Computed values

hydroxylated monoclinic HfO2(-111), with 2.3 terminal OH and 2.3 bridging OH per nm², C atom (in C4H10Al; bonded to 2 H, C and Al; C-C 1.54 Å, C-Al 1.97 Å) of the adsorbed product of the step O-H* + AlEt3 → O-AlEt2* + C2H6, coverage 0.76 per nm² by r²SCAN+rVV10 (remark: the product may have lower forms) -> carbon–hydrogen bond length 1.10 angstrom, height h above the top non-H atom of the adsorbate-free slab 2.1 angstrom
α-cristobalite SiO2(101) with 4.9 single silanols per nm², O atom (in C6H15HfO3; bonded to C and Hf; one of 3 alike) of the adsorbed product of the step O-H* + Hf(OEt)4 → O-Hf(OEt)3* + EtOH, coverage 0.61 per nm² by PBEsol ΔSCF on r²SCAN+rVV10 geometries (remark: not checked against measurements; the product may have lower forms) -> core-level O 1s binding-energy shift (relative to O bonded to C and Hf in gaseous Hf(OEt)4) 0.06 eV
AlN(10-10) fully covered with Al-NH2 and N-H groups (one NH2 per top Al, one H per top N), Cl atom (bonded to Hf; one of 4 alike) of intact adsorbed HfCl4, adsorbate coverage of 1.08 per nm² by PBEsol ΔSCF on r²SCAN+rVV10 geometries (remark: not checked against measurements) -> Cl 2p3/2 binding energy minus that of Cl bonded to Hf in gaseous HfCl4 -3.64 eV
amorphous Ga-Zn oxide (Ga:Zn = 5:1), O atom (bonded to 3 Ga; 3.59 Å from the defect) at interstitial H (charge -1; as a hydroxyl; nearest metals Zn at 2.4 Å, Ga at 2.4 Å, Ga at 2.9 Å, Ga at 3.1 Å and Ga at 3.6 Å) by DFT-r2SCAN (remark: such values missed their lab check; a learned potential made the glass; metals trap two of the electrons, and in HSE06 such forms are almost never as stable as charge +1; includes a lasting rearrangement of the glass) -> oxygen-17 quadrupolar coupling C_Q 6.14 MHz, quadrupole asymmetry parameter η 0.52
HfF4/H(1 ML, fcc)/Ru(0001), adsorbed as the whole molecule, 0.99 per square nanometre by vdW-DF2 (remark: not checked against measurements) -> E_ads (negative for stable adsorption) -0.31 eV
elementary step CH2C* → CH2* + C* on NiSi2(111) with Si termination by harmonic transition-state theory on rev-vdW-DF2 (remark: this method missed its lab check on barriers; the surface itself rearranges; a much lower path may exist) -> log10 of the forward rate constant in s⁻¹ at 200 °C -12.7, log10 of the forward rate constant in s⁻¹ at 300 °C -8.2, log10 of the forward rate constant in s⁻¹ at 400 °C -5.0, log₁₀(k_−1/s⁻¹), reverse step, per site with θ = 1 for each reacting adsorbate, T = 300 °C 3.9
pristine W(110), HfCl4 adsorbed on a full inhibitor layer of butyl(dimethylamino)dimethylsilane (bound by SiMe2(nBu)(NMe2) → SiC8H20N* + ½ H2; 2.0 per nm²), less one molecule per cell,, surface cell area 1.48 nm² by transition-state theory on r²SCAN+rVV10 (remark: not checked against measurements; it binds more strongly between the inhibitors; with estimated vibrations) -> Arrhenius activation energy Ea,des for desorption of the intact molecule, T = 250 °C 0.48 eV, log10 of the prefactor of molecular desorption in s⁻¹ at 250 °C 16.5, lg(k_des/s⁻¹), molecular desorption, T = 150 °C 10.8, lg(k_des/s⁻¹), molecular desorption, T = 250 °C 11.9, lg(k_des/s⁻¹), molecular desorption, T = 350 °C 12.6
the second intermediate in the aqueous cleavage of the Si-Si bond of SiH2(OH)-SiH2SiH3 (a cluster model of silicon) by HF2⁻, 3 further explicit waters, etchant at 1 mol/L, associative path; at this point: with the bond broken and a new group on the center by B3LYP-D4/C-PCM -> Si-Si bond distance (bond to the leaving group) 4.717 angstrom, new Si–F bond length 1.630 angstrom, ∠(new ligand–central atom–leaving group) 145 °
beta-trisilicon tetranitride, point defect Bi_Si, spin-polarized, total moment 1 μB at charge state -2 and 0 μB at charge state -3 by DFT-HSE06 (remark: it has rearranged away from the named sites) -> offset ΔQ of the potential energy curve minima for charge states -2 and -3 3.98 amu^½ Å, max. atomic displacement, -2/-3 0.69 angstrom
InGaZnO4 with an amorphous structure, Ga atom (bonded to 5 O; to 4 O without the defect; 2.25 Å from the defect) at interstitial H (charge -1; as a hydroxyl; nearest metals Ga at 2.2 Å, Zn at 2.4 Å, Ga at 2.4 Å, In at 2.9 Å and Ga at 3.0 Å) by DFT-r2SCAN (remark: not checked against measurements; a learned potential made the glass; metals trap two of the electrons, and in HSE06 such forms are almost never as stable as charge +1; includes a lasting rearrangement of the glass; without the cell's charged background, about 0.2 eV higher per unit of positive charge; with the core hole its sign may differ) -> initial-state ΔBE(Ga 1s) vs. the Ga mean in the defect-free film -0.01 eV, Ga 1s binding energy shift in the initial-state approximation, relative to the same atom without the defect -0.21 eV
gaseous Se(SiMe3)Cl by PBE0-D3(BJ) -> dipole moment 2.97 D, HOMO energy, E_HOMO -6.57 eV, computed E_LUMO − E_HOMO 4.51 eV, E_ZPE 296.9 kJ/mol, standard molar entropy S°_m(298 K) 425 J/(mol K), harmonic frequency of the strongest IR band 862 cm⁻¹
one Ag atom on a freestanding ML h-BN membrane with a single N-site vacancy (V_N), adsorption geometry, approach from the underside by r²SCAN+rVV10 -> Bader charge on the Ag atom -0.13 e, Hirshfeld spin population of Ag, N↑ − N↓ 0.00 μB, N↑ − N↓ 0 μB, nearest-neighbour Ag–B distance 2.13 angstrom
gaseous GaCl(PH3), name: chloro(phosphine)gallium by ωB97M-V without VV10//ωB97X-D3(BJ) -> dipole moment 2.79 D
amorphous phase of In-Ga-Zn-O with 5:1:3 cation stoichiometry, O atom (of those within 4 Å) whose 1s level changes most at an O vacancy holding two H (charge 0) by DFT-r2SCAN (remark: such values missed their lab check; a learned potential made the glass; some sites include a lasting rearrangement of the glass) -> average absolute ¹⁷O quadrupole coupling constant C_Q for 4 sites 2.93 MHz, smallest absolute ¹⁷O quadrupole coupling constant C_Q among 4 sites 1.80 MHz, unsigned ¹⁷O QCC (C_Q), max. over 4 sites 4.71 MHz, 1σ variation over 4 sites in the unsigned ¹⁷O NMR quadrupolar coupling C_Q 1.36 MHz
organosilicate glass (SiCOH) with one methyl group to each Si (modelled as Si22C22O33H66), reaction Si-O + HF → Si-F + H-O of one molecule with one Si-O bond, at one 1.63 Å bond picked for a low transition state, with the attacked Si bonded to 3 O and 1 C, and the leaving O to 2 Si at an angle of 132° to the bond by r²SCAN+rVV10 (remark: the glass is a bond-switching model; the highest of 2 saddles; a higher saddle may lie on the way) -> ΔZPE‡ relative to the separated gas molecule and glass host 0.02 eV
ZnO (P63mc) with Ge on 2.78% of the Zn sites (1.2×10²¹ cm⁻³), periodic array of neutral dopants, at the undoped r2SCAN lattice, no spin-orbit coupling by TASK on r²SCAN geometries (remark: not checked against measurements) -> rigid-band EF − E_CBM of the pure host at equal electron concentration 1.615 eV, rigid-band DOS at EF of the host at the same n-type carrier concentration 3e+21 per eV per cm³